CdSiAsCl [P3m1] (at 6 GPa) was studied in rev-vdW-DF2, where its D(E) averaged from about 0.2 eV below to about 0.2 eV above E<sub>F</sub> equals 0.360 states/eV per atom.

Within r²SCAN, HfTi<sub>2</sub>BaO<sub>6</sub> [#123] is found to have a D(E) averaged from about 0.2 eV below to about 0.2 eV above E<sub>F</sub> of 0.474 states/eV per atom.